Calculated properties

[r²SCAN] Be11Al2Si11P24 in C2, #5, (111) surface plane: specific surface energy = 1.27 J/m²
[r²SCAN] Ba2SrB2N4 in Fd-3m, #227, (110) surface plane (remark: may be polar): specific surface energy = 0.99 J/m²
[r²SCAN] Mn2CoAs3 in P63/mmc, (10-10) surface: specific surface energy = 1.02 J/m²
[r²SCAN] LiCa7Mg16F48 in C2, #5, (001) surface plane: specific surface energy = 0.74 J/m²
[r²SCAN] MnFeCo2 in P4/mmm, #123, (103) surface plane: specific surface energy = 2.59 J/m²
[GGA-PBEsol] Mg3Pd13Si2 in P4/mmm, #123, (001) surface plane: specific surface energy = 1.53 J/m²
[GGA-PBEsol] La2Pt2O7 in Fd-3m, #227, (111) surface plane (remark: may be polar): specific surface energy = 1.20 J/m²
[r2SCAN+rVV10] Zn15GeTe16 in I-43m, #217, (321) surface plane (remark: perhaps lowered by a distortion): specific surface energy = 0.49 J/m²
[r²SCAN] CuPb2Bi2 in P4bm, #100, (111) surface plane: specific surface energy = 0.34 J/m²
[r²SCAN] NdNi4In in F-43m, (331) surface, no spin: specific surface energy = 1.56 J/m²
[r²SCAN] Os2SnSi3 in C2221, #20, (101) surface plane: specific surface energy = 1.26 J/m²
[r²SCAN] BaIrO4 in P-1, #2, (001) surface plane: specific surface energy = 0.46 J/m²
[r²SCAN] HfTiAl2 in I4/mmm, #139, (001) surface plane: specific surface energy = 2.15 J/m²
[r²SCAN] Ca5ZnO6 in C2/m, #12, (131) surface plane: specific surface energy = 0.74 J/m²
[r²SCAN] YPd in Pnma, (001) surface: specific surface energy = 1.22 J/m²
[r²SCAN] KCu2Si2 in I4/mmm, (102) surface: specific surface energy = 0.54 J/m²